First-principles data

Q: What does GGA-PBEsol give for InMgY (P-62m)?
A: The bulk resistivity at room temperature is 40.0 μΩ-cm.